We ran r2SCAN ΔSCF on r2SCAN+rVV10 geometries on a surface Al atom (bonded to 3 O, and to C of the adsorbate; 0.5 Å above the adsorbate-free surface's top heavy atom) beside reacted ZnEt2 (split into C2H5Zn (on O) and C2H5 (on Al)) on clean α-Al2O3(0001) (coverage 0.73 per nm²) (remark: its lab check passed, but had no case like this; other products may be lower) and found that its ΔBE(Al 2p3/2) vs. the substrate peak is -1.43 eV, its initial-state contribution to the substrate-referenced aluminum 2p3/2 binding-energy shift is -1.64 eV and its final-state term of ΔEB(Al 2p3/2) relative to the substrate peak is 0.21 eV.